Computed values

| Compound | Space group | Method | Remark | Result |
|---|---|---|---|---|
| TiMnGa2 | P4/mmm | DFT-r2SCAN | - | imaginary part of the interband dielectric function at 3 eV 13; imaginary part of the interband dielectric function at 5 eV 12 |
| C7H11NOS | P-1 | r2SCAN+rVV10 shifted to the HSE06 gap | - | absorption threshold for vertical transitions at α = 1 μm⁻¹ 5.69 eV; theoretical absorption onset energy minus bandgap 0.48 eV; absorption threshold for vertical transitions at α = 10 μm⁻¹ 6.27 eV; α_dir(589 nm) 0.00 per μm; ideal solar cell efficiency for a 0.5 μm thick absorber with direct absorption only 0.0 % |
| MnB | I41/amd | DFT-r2SCAN | - | μ_Mn 2.25 Bohr magnetons; μ_B -0.11 Bohr magnetons |
| CsY5S8 | C2/m | r2SCAN+rVV10 | - | electron effective mass along the b axis 0.31 m_0; electron effective mass at 29° from the normal to the ab plane 1.6 m_0; me* at 7° from [10−1] 2.6 m_0 |
| SrZn4Ga3 | P4/mmm | DFT-r2SCAN | - | average volume of strontium atoms by Bader partitioning 18.8 Å^3; average volume of zinc atoms by Bader partitioning 17.6 Å^3; average volume of gallium atoms by Bader partitioning 20.8 Å^3 |
| SrPt2Si2 | P4/nmm | DFT-r2SCAN | - | formation energy per atom -0.97 eV atom⁻¹ |
| Eu3Pd2 | R-3 | DFT-r2SCAN | - | logarithmic derivative of the magnetic moment with respect to volume 0.00; inverse volume compressibility 39.4 GPa |
| Rb2CuZn3F12 | P21/m | DFT-r2SCAN | - | atomic volume 14.5 A^3/atom |
| Pd5AuGa6 | Cmmm | DFT-r2SCAN | - | avg. Bader charge (Pd) -0.52 e; avg. Bader charge (Au) -0.74 e; avg. Bader charge (Ga) 0.56 e |
| MnVP2O7 | C2 | r2SCAN+U | - | magnetization 0.19 T |
| Mg5PdIn6 | Immm | DFT-r2SCAN | - | electric field gradient Vzz at Pd -2.09 ×10²¹ V/m²; palladium electric field gradient (EFG) asymmetry parameter 0.05; modulus of the palladium nuclear quadrupole coupling e²Qq/h 33.4 MHz; highest NQR transition frequency for Pd 10.0 MHz |
| Pr3GeO5(PO4) | P21/c | DFT-HSE06 | 4f levels left out | theoretical energy gap 6.51 eV |